Computed values

With DFT-LDA, we obtain for the In5As2Sb3 (11-20) surface in R-3m, no. 166 (6.1 Å film) an electron work function of 4.34 eV.
With r2SCAN meta-GGA, we obtain for the Zr3Au2Zn4 (001) surface in C2/m, no. 12 (14.0 Å film) an electron work function of 4.21 eV.